Computed values

According to r2SCAN+rVV10, a single Sb adatom on Si(100)-(2×1), with one Cl on each dimer atom (remark: not checked against measurements; one such structure, met by chance) has an E_ads (free-atom reference) after it has entered or rearranged the surface of -1.328 eV.

According to HSE06 on r2SCAN+rVV10 geometries, wurtzite-structure AlN containing 16.7 at.% magnesium and 16.7 at.% zirconium relative to total cations ((0001) thin film, -3% epitaxial strain, one Al32Mg8Zr8N48 SQS supercell, lowest unconstrained path found for ferroelectric switching of 48 f.u.) has a computed VBM–CBM gap (at the transition state) of 3.05 eV.

At the HSE06//r2SCAN+rVV10 level, the removal of one surface atom as H2O(g) on hydroxylated, reconstructed tetragonal SrTiO3(001) with a SrO termination, twofold Sr-bridging OH and lattice OH, after adsorbing 0.8 HCl per nm² (surface area of 1.21 nm² per cell) (remark: not checked against measurements; a rebuilt layer, which a real surface needn't reach; an upper bound) shows an E_rem, lowest value among the sites found, any ligands sourced from the surface of 0.73 eV.

At the r2SCAN+rVV10 level, one triplet O2 molecule in Y2Si2O7 (amorphous) (at one cell's bottleneck, in a ring of 2 Y, 3 Si and 5 O atoms, centred 1.28 Å from the nearest atom of the undisturbed glass, closest contact O to O 2.30 Å) (remark: not checked against measurements; a learned potential made the glass; bonds of the glass change; the search can miss sites where the gas takes an electron or reacts; the gas is partly an ion, which semilocal DFT favours; a lower path may be missing) shows an ETS − E_gas for permeation (TS: highest point of the easiest path through the glass, gas: free-gas reference state) of 2.86 eV, an energy barrier for diffusion along the easiest path through the glass (highest point minus lowest-energy site) of 2.68 eV and a zero-point contribution to the permeation barrier of 0.05 eV.

According to optB88-vdW//rev-vdW-DF2, SiH2Cl adsorbed on Co/Si-terminated CoSi(100) precovered with 13.7 Si per nm² (1.17 nm² cell) (remark: the same calculation in rev-vdW-DF2 missed its lab check on clean surfaces) has a ΔE_form with SiH4, HCl and H2 gases as the energy reference of -1.68 eV and an adsorption energy difference from the bare surface (positive if weaker) of 0.43 eV.

According to r2SCAN+rVV10, the band of the bend of OH bonded to Sn (one mode per cell) at the reacting site after the step O-SnMe3* + H2O → O-SnMe2(OH)* + CH4 (earlier: SnMe4 binds at O-H and loses Me as CH4) on a-InGaZnO4 terminated by OH at an areal density of 6.9 nm⁻² (in-plane cell area of 1.2 nm²) (remark: not checked against measurements; one small patch, and a learned potential made the glass; the product may have lower forms) has an IR intensity per cell with the field normal to the surface of 0.1 km/mol.

According to r2SCAN+rVV10, an unsupported (010) nanosheet comprising 6 cationic layers of orthorhombic Pca21-ZrO2 (c-polar, 2×1, unterminated surfaces, Si for Zr at 1 per 54 Å² cell, dopants sited in the second cation layer) (remark: not checked against measurements) has a mean Δ bond vector, doped vs undoped, in cation layer 1 from the dopant-side face of 0.13 Å, a mean Δ bond vector, doped vs undoped, in cation layer 2 from the dopant-side face of 0.22 Å, a mean Δ bond vector, doped vs undoped, in cation layer 3 from the dopant-side face of 0.13 Å, a mean Δ bond vector, doped vs undoped, in cation layer 4 from the dopant-side face of 0.04 Å, a mean Δ bond vector, doped vs undoped, in cation layer 5 from the dopant-side face of 0.02 Å and a mean Δ bond vector, doped vs undoped, in cation layer 6 from the dopant-side face of 0.01 Å.

At the r2SCAN+rVV10 level, a C atom (bonded to 2 H, C and Ga, and to Al of the surface) of intact adsorbed GaEt3 on non-crystalline Al2O3 carrying 7.2 fluorine atoms per nm² of surface (0.90 nm⁻² coverage) (remark: one small patch, and a learned potential made the glass; the surface is metastable, as it has a lower form; a bond of the surface opens) shows a shortest C–H bond of 1.10 Å, a longest C–H bond length of 1.11 Å, an interatomic distance between bonded C atoms of 1.54 Å, a C-Ga bond distance of 2.27 Å, a r(C_ads–Al_surf) of 2.07 Å and a z coordinate relative to the highest non-hydrogen atom of the slab without adsorbate of 0.6 Å.